Computed values

Q: What does DFT (r2SCAN) give for TlAg2ScF6 [R-3]?
A: The hole effective mass mh* in the (001) plane is 37 mₑ.

Q: What does hybrid DFT (HSE06) give for ordered NbTe0.5Se1.5 [P3m1]?
A: The magnitude of the largest Nb magnetic moment within atomic spheres is 0.61 Bohr magnetons.

Q: What does r2SCAN+rVV10 shifted to the HSE06 gap give for TlPuGeS3 [P21/m]?
A: The calculated absorption threshold measured from the band-gap energy is 0.32 eV, the lowest photon energy with direct absorption coefficient α_dir ≥ 10 μm⁻¹ is 2.58 eV, the α at 589 nm (direct transitions only) is 4.9 per μm and the ideal PCE at 0.5 μm absorber thickness (direct transitions only) is 21.5 %.

Q: What does r2SCAN+rVV10 give for KZnInCl4 [P21/m]?
A: The closest Zn–Cl contact distance is 2.23 angstrom, the closest K–Cl contact distance is 3.09 angstrom and the closest In–Cl contact distance is 3.10 angstrom.